Simulation summary

Ba2AgTaO5 (space group Cmcm) by r2SCAN meta-GGA => volumetric mass density 7.32 g/cm3, energy relative to competing phases 34 meV atom⁻¹, E_coh 5.93 eV atom⁻¹
platinum indium arsenide (Pt₃In₂As₄) (space group Pca2₁, #29), nonmagnetic calculation by r2SCAN+rVV10 => volumetric mass density 10.79 g/cm3
nickel manganese oxide (NiMnO₃) (space group R3c, #161) by r2SCAN+U => max. atomic moment 2.62 Bohr magnetons, magnetisation μ0M 0.25 T, E(lowest non-FM order) − E(FM) -33 meV per magnetic atom; vs experimental value: NiMnO3 (R-3): ordered moment 2.2 μB (for Mn, neutron diffraction); NiMnO3 (ilmenite, R-3): saturation magnetisation 0.126 T (298 K)
strontium yttrium zinc oxide (SrY₂ZnO₅) (space group Imm2, #44) by r2SCAN meta-GGA => net magnetization 0.00 Bohr magnetons per atom
ordered GaAs₀.₇₅P₀.₂₅ (space group I4̄2m, #121) by DD-RSH-CAM with spin-orbit coupling => offset of the lowest direct gap above the band gap calculated with DD-RSH-CAM 0.00 eV
ScOsO4 (space group P21/c) by r2SCAN meta-GGA => energy gain of the most stable altermagnetic configuration over the lowest non-altermagnetic one -13.1 meV per magnetic atom
iron chromium oxide (FeCr₂O₆) (space group P4₂/mnm, #136) by r2SCAN+U => volumetric mass density 4.85 g/cm3, density of states at the Fermi energy 0.39 per eV per atom
Fe3Rh4 (space group C2/m), (20-1) surface by r2SCAN meta-GGA => surface energy 2.24 J/m^2
CuAu-ordered GaSb₀.₅As₀.₅ by r2SCAN+rVV10 => net magnetization 0.00 Bohr magnetons per atom
Lu2Fe3CoSi4 (space group C222) by r2SCAN meta-GGA => max. atomic moment 2.26 Bohr magnetons, magnetisation μ0M 0.00 T, absolute value of the spin polarization at EF 0.00 %, E(lowest non-FM order) − E(FM) -27.9 meV per magnetic atom
vanadium cobalt nickel silicide (VCo₂Ni₆Si₂) (space group Immm, #71) by DFT (PBEsol) => volumetric mass density 8.01 g/cm3, energy relative to competing phases 98 meV atom⁻¹, density of states at the Fermi energy 0.72 per eV per atom
ZrSnSiO6 (space group C2/m) by r2SCAN+rVV10 => volumetric mass density 5.50 g/cm3, energy relative to competing phases 40 meV atom⁻¹, E_coh 6.41 eV atom⁻¹
niobium iron iridium antimonide (Nb₈Fe₇IrSb₈) (space group R3m, #160) by r2SCAN meta-GGA => bulk modulus B0 144 GPa
osmium iron silicide (Os₂FeSi) (space group Fm3̄m, #225) by r2SCAN meta-GGA => max. atomic moment 3.19 Bohr magnetons, magnetisation μ0M 0.91 T, absolute value of the spin polarization at EF 81 %, E(lowest non-FM order) − E(FM) 18.6 meV per magnetic atom
intermetallic W₃In (space group Fm3̄m, #225) by r2SCAN meta-GGA => net magnetization 0.00 Bohr magnetons per atom
SnSiSe3 (space group Ibam), (510) surface by r2SCAN+rVV10 => surface energy 0.15 J/m^2